Task: estimate the hybrid DFT (HSE06) result for polar orthorhombic (Pca21) ZrO2 with Ta on 3.12% of the cation sites and N on 1.56% of the anion sites (stress-free, one quasi-random Zr31TaO63N cell, single domain, axis 1 the long one and 3 along the polarization as counted from fluorite) (remark: not checked against measurements).
Answer: elastic stiffness constant C44 90 GPa, elastic stiffness constant C55 83 GPa and elastic stiffness constant C66 122 GPa

Q: What does DLPNO-CCSD(T)/CBS//B3LYP-D4 plus ωB97M-V/SMD solvation give for the Si–N scission reaction between F⁻ and a water-solvated silicon nitride cluster (Si(NH2)(OH)2-NHSiH3) (3 further explicit waters, etchant at 1 mol/L, associative path) (remark: this method missed its lab check; ωB97M-V's Si-N barriers are far below those from measured etch rates)?
A: The Gibbs energy of activation at 25 °C taken as the largest increase from the reactants or any preceding minimum is 72.7 kJ mol⁻¹ and the log10(k_Eyring/s⁻¹) per bond at 25 °C with 1 mol/L etchant is 0.1.

Q: What does HSE06 (relaxed in HSE06) give for single hydrogen atom at an oxygen vacancy site in amorphous In-Ga-Zn oxide, cation ratio In:Ga:Zn = 1:3:2 (Fermi level at the conduction band minimum, against ½O2 and ½H2) (remark: a learned potential made the glass; not checked against measurements; some of its traps are shallow in r2SCAN, and may ionise in a larger cell)?
A: The SD of E_form over sites (charge state -1) is 0.49 eV.

Q: What does DFT (r2SCAN) give for an O atom (bonded to 1 In, 1 Ga and 2 Zn; 3.22 Å from the defect) at an O vacancy (charge 0; the missing O was bonded to 2 In and 2 Ga; nearest metals In at 1.6 Å, Ga at 2.0 Å, Ga at 2.4 Å, In at 2.6 Å and Zn at 2.9 Å) in non-crystalline InGaZnO4 (remark: such values missed their lab check; a learned potential made the glass)?
A: The C_Q(¹⁷O) is 2.34 MHz and the quadrupolar asymmetry is 0.69.

Task: estimate the DFT (r2SCAN) result for a Zn atom (bonded to 5 O; 2.43 Å from the defect) at interstitial H (charge +1; as a hydroxyl; nearest metals Ga at 2.4 Å, Zn at 2.4 Å, Ga at 2.6 Å, Ga at 3.1 Å and Ga at 3.2 Å) in amorphous GaZnO_x (Ga/Zn = 5/1) (remark: such values missed their lab check; a learned potential made the glass).
Answer: ⁶⁷Zn quadrupolar coupling constant C_Q 15.3 MHz and quadrupolar asymmetry 0.60

Task: estimate the r2SCAN ΔSCF on HSE06 geometries result for an N atom (bonded to 1 Al at 1.91 Å and 3 Ga at 1.94 to 1.97 Å; 3.2 Å from the defect's centre; 6.1 Å into the Al0.25Ga0.75N from the interface at the N face (000-1) of Al0.25Ga0.75N) at an N vacancy (charge +1; 6.1 Å into the Al0.25Ga0.75N from the interface at the N face (000-1) of Al0.25Ga0.75N) in a stack of Al2O3 on Al0.25Ga0.75N(0001) (remark: atoms' shifts narrowly missed their lab check; one small model of the interface; the glass has partly ordered).
Answer: N 1s binding energy minus its average over interior sites of the Al0.25Ga0.75N without the defect 0.42 eV

Task: estimate the DFT (r2SCAN) result for the H_i–S_O complex in alpha-quartz SiO2 (charge -1).
Answer: QTAIM charge of a single Si atom 0.5 Å away from the defect centre 3.09 e, QTAIM charge of a single O atom 1.6 Å away from the defect centre -1.62 e, QTAIM charge of a single O atom 1.7 Å away from the defect centre -1.63 e, QTAIM charge of a single O atom 1.8 Å away from the defect centre -1.62 e, QTAIM charge of a single Si atom 3.0 Å away from the defect centre 3.22 e and mean QTAIM charge q(Si) of 2 atoms 3.1 Å from the centre of the defect 3.23 e

Task: estimate the HSE06 on r2SCAN geometries result for S_i at the interstitial-type Frank partial in Si (space group Fd-3m, No. 227) (Burgers vector 1/3⟨111⟩, line along ⟨110⟩, fault plane (111), core structure: 5/7 ring, with every atom fourfold, one defect per 15.4 Å of line) (remark: the same calculation in r2SCAN missed its lab check).
Answer: defect–dislocation interaction energy at defect charge q = 0, with attraction counted as positive 2.22 eV

Q: What does hybrid DFT (HSE06) give for Chevrel phase InMo6Se8 (space group R-3, No. 148) (r2SCAN structure)?
A: The ⟨vF⟩ is 2.17 ×10⁵ m/s.

Task: estimate the CCSD(T)//ωB97X-D3(BJ) result for the gas-phase dissociative ionization e⁻ + MoO(OMe) → Mo(OMe)⁺ + O + 2 e⁻ (remark: not checked against measurements; some of this molecule's thresholds have a large triples correction).
Answer: 0 K thermochemical threshold energy 13.99 eV

Q: What does r2SCAN+rVV10 give for a short-circuited Rh(111)/wurtzite Al0.67Sc0.33N(0001)/Rh(111) capacitor (8 cation planes thick, ordered alloy with zigzag chains of the rarer cation, fcc Rh strained to fit the film, abrupt single-domain model, planes counted from the interface that the polarization points away from) (remark: not checked against measurements)?
A: The layer-averaged cation Bader charge (cation layer 1) is 2.21 e, the layer-averaged cation Bader charge (cation layer 2) is 2.23 e, the layer-averaged cation Bader charge (cation layer 3) is 2.23 e, the layer-averaged cation Bader charge (cation layer 4) is 2.23 e, the layer-averaged cation Bader charge (cation layer 5) is 2.23 e and the layer-averaged cation Bader charge (cation layer 6) is 2.23 e.

Q: What does ωB97M-V//ωB97X-D3(BJ) give for the product-side complex along the gas-phase abstraction path from TiI4 + SiCl3 to TiI3 + SiCl3I (doublet) (remark: not checked against measurements)?
A: The H(298 K) − ΣH(free reactants, 298 K) is -149.1 kJ mol⁻¹.

Task: estimate the r2SCAN+rVV10 result for an M-phase (P21/c) Hf0.5Zr0.5O2 (101) film with 8 layers of metal ions and vacuum on both sides (Hf and Zr in alternate planes, bare) (remark: not checked against measurements).
Answer: ⟨d_bond⟩ in cation layer 1 from the surface (both faces averaged) 2.028 Å, ⟨d_bond⟩ in cation layer 2 from the surface (both faces averaged) 2.112 Å, ⟨d_bond⟩ in cation layer 3 from the surface (both faces averaged) 2.131 Å and ⟨d_bond⟩ in cation layer 4 from the surface (both faces averaged) 2.133 Å

Q: What does transition-state theory with Eckart tunneling on PBE0-D3(BJ)//ωB97X-D3(BJ) give for the gas-phase abstraction Ta((CH3)3CN)(N(CH3)2)3 + H → Ta((CH3)3CN)(CH3NCH2)(N(CH3)2)2 + H2 (remark: not checked against measurements)?
A: The log10(k∞/cm³ molecule⁻¹ s⁻¹) at 100 °C is -10.5, the log10(k∞/cm³ molecule⁻¹ s⁻¹) at 200 °C is -10.4, the log10(k∞/cm³ molecule⁻¹ s⁻¹) at 300 °C is -10.3 and the log10(k∞/cm³ molecule⁻¹ s⁻¹) at 400 °C is -10.2.

Q: What does harmonic transition-state theory on r2SCAN+rVV10//rev-vdW-DF2 give for the reaction Ru(C6H6)(tmm)* + O* → Ru(cyclo[CCHCHCHCHCH])(tmm)* + OH* on Ru(0001) (tmm: trimethylenemethane) (remark: the same calculation in rev-vdW-DF2 missed its lab check on barriers)?
A: The log10 of the forward rate constant in s⁻¹ at 200 °C, per site at unit coverages is -3.7, the log10 of the forward rate constant in s⁻¹ at 300 °C, per site at unit coverages is -0.9, the log10 of the forward rate constant in s⁻¹ at 400 °C, per site at unit coverages is 1.1 and the log10 of the reverse rate constant in s⁻¹ at 300 °C, per site at unit coverages is -25.3.

Task: estimate the transition-state theory on r2SCAN+rVV10 with PBEsol's prefactor result for a single Ru adatom on 1 ML pseudomorphic Ni/Cu(100) (remark: not checked against measurements; the adatom is metastable, as it's lower once it enters or rearranges the surface; the added element's arrangement is assumed).
Answer: single-path hopping rate in the most favorable direction at 25 °C 6.6e-05 s⁻¹, single-path hopping rate in the most favorable direction at 100 °C 0.15 s⁻¹, single-path hopping rate in the most favorable direction at 250 °C 1100 s⁻¹ and single-path hopping rate in the most favorable direction at 400 °C 140000 s⁻¹

Q: What does RPBE-D3//r2SCAN+rVV10 give for HfCp2Cl2 adsorbed on bare Cu2O(111) (coverage 0.81 per nm², intact) (remark: not checked against measurements; partly dissociated, with a bond stretched by over 18%)?
A: The adsorption energy E_ads (negative = exothermic) is -2.62 eV.

Task: estimate the HSE06 on r2SCAN geometries result for a Zn atom (bonded to 4 O; 3.48 Å from the defect) at interstitial H (charge -1; as a hydroxyl; nearest metals Zn at 2.3 Å, Zn at 2.6 Å, Zn at 2.6 Å, Zn at 2.6 Å and Zn at 2.7 Å) in amorphous InZnO_x (In/Zn = 1/2) (remark: such values missed their lab check; a learned potential made the glass; it may ionize in a larger cell; metals trap two of the electrons, and in HSE06 such forms are almost never as stable as charge +1).
Answer: ⁶⁷Zn quadrupolar coupling constant C_Q -7.8 MHz

Task: estimate the ωB97M-V//ωB97X-D3(BJ) result for the gas-phase dissociation NHF2⁺ → NF2 + H⁺ (remark: not checked against measurements).
Answer: dissociation energy (T = 0 K) 5.42 eV

Q: What does B2GP-PLYP-D3(BJ)//ωB97X-D3(BJ) give for the gas-phase dissociative ionization e⁻ + Ga(OEt)2 → Ga(OEt)⁺ + OEt + 2 e⁻ (remark: not checked against measurements; a structure keeps a stray imaginary mode)?
A: The 0 K thermochemical threshold energy is 10.54 eV.

Q: What does r2SCAN ΔSCF give for an O atom (neighbours Ga at 1.89 Å (which has 5 O), Ga at 1.93 Å (5 O), In at 2.05 Å (4 O); 3.0 Å from the defect) at an O vacancy holding two H (charge 0; as two H on metals; the missing O was bonded to 1 In and 2 Ga; nearest metals Ga at 1.9 Å, In at 2.4 Å, In at 3.1 Å, Ga at 3.3 Å and Ga at 3.4 Å) in amorphous InGaO_x (In/Ga = 1/2) (remark: not checked against measurements; a learned potential made the glass; includes a lasting rearrangement of the glass)?
A: The O 1s binding energy relative to the average for oxygen in the defect-free film is -0.69 eV.

Task: estimate the DFT (LDA) result for tetragonal P42/nmc ZrO2 with La substituting 12.5% of the cation sites and charge-compensating vacancies on 3.12% of the O sites (clamped to the polar phase's (001) plane at 0% biaxial strain, in its own lowest orientation, one quasi-random Zr28La4O62 cell) (remark: not checked against measurements; the tetragonal cell is distorted, and is tetragonal only on average).
Answer: smallest pseudocubic lattice constant 5.089 Å, second-longest pseudocubic lattice parameter 5.094 Å and long-axis lattice parameter of the pseudocubic cell 5.204 Å

Task: estimate the RPBE//rev-vdW-DF2 result for cyclo[CCCH2CCHCHCHCH]* + * → cyclo[CCCH2CCCHCHCH]* + H* on IrAl(110) (Al/Ir-terminated) (remark: not checked against measurements).
Answer: reaction energy with each species adsorbed separately -0.32 eV

Q: What does r2SCAN (VASP) give for Ge on P's site at the intrinsic stacking fault on (111) in GaP (space group F-43m) (charge -1)?
A: The QTAIM charge of Ge in the site adjacent to the fault plane is -0.4 e, the minimum Ge–Ga separation for the site nearest the fault plane is 2.373 Å, the off-center displacement of Ge at the site closest to the fault plane is 0.01 Å, the germanium Bader net charge away from the fault (bulk-like site) is -0.4 e, the distance from Ge to its nearest Ga neighbor in the bulk-like region far from the fault is 2.369 Å and the off-site shift Δr(Ge) at a site remote from the fault is 0.00 Å.